Simulation summary

- Cu substitution for Rh at the coincidence-lattice interface between RhAl(110) and O-terminated α-quartz SiO$_2$(0001), most energetically favourable site, 1 impurity atom per 1.25 nm², cell matching 10:6, misorientation 0°, strain on SiO$_2$ 0.9%/-1.1%: r2SCAN meta-GGA (remark: an idealized interface, with no sites tried inside the SiO2; the partner has distorted) r$_{min}$(Cu–Rh) measured from the solute 2.56 Å, r$_{min}$(Cu–Al) measured from the solute 2.81 Å, r$_{min}$(Cu–O) measured from the solute 3.13 Å, q$_{Bader}$ of the Cu solute 0.10 e, Voronoi polyhedral volume of the Cu solute atom 16.6 Å^3